Calculated properties

With r2SCAN+rVV10, we obtain for W₃Se₄Br₄ (P3m1, trigonal) a V/N of 23.7 Å³ per atom. With r2SCAN+U, we obtain for CsCoFeO₄ (P6₃, hexagonal) a V/N of 18.3 Å³ per atom. With DFT (PBE), we obtain for Mn₃IrSi (P2₁3, cubic) (spin-restricted) a V/N of 12.1 Å³ per atom. Calculations on CsNi(CN)₃ (C2, monoclinic) with r2SCAN meta-GGA yield a V/N of 22.4 Å³ per atom.